Calculated properties

cadmium cyanamide in C2/m / GGA-PBEsol / Hill-averaged shear modulus G$_{H}$ 24.26 GPa / aggregate Young's modulus Y (VRH) 67.24 GPa / ν$_{VRH}$ 0.386 / longitudinal wave velocity of the polycrystalline aggregate 5.202 km s⁻¹ / transverse elastic wave velocity in the polycrystal 2.241 km s⁻¹ / Θ$_{D}$ (elastic) 319.8 K
KZn4Bi3 in R-3m / PET-OMat-S (machine-learned potential) / Hill-averaged shear modulus G$_{H}$ 5.37 GPa / aggregate Young's modulus Y (VRH) 15.00 GPa / C11 39.38 GPa / C12 20.19 GPa / C13 18.40 GPa / C33 29.09 GPa
SrBeAsH in P3m1 / SevenNet-0 (machine-learned potential) / Hill-averaged shear modulus G$_{H}$ 30.53 GPa / aggregate Young's modulus Y (VRH) 79.44 GPa / C11 124.4 GPa / C12 58.43 GPa / C13 40.71 GPa / C33 86.89 GPa
V4O2H7F in P1 / r²SCAN / Hill-averaged shear modulus G$_{H}$ 33.23 GPa / aggregate Young's modulus Y (VRH) 85.45 GPa / maximum spin magnetic moment on a single atom 1.536 Bohr magnetons / ν$_{VRH}$ 0.286 / longitudinal wave velocity of the polycrystalline aggregate 5.934 km s⁻¹ / transverse elastic wave velocity in the polycrystal 3.251 km s⁻¹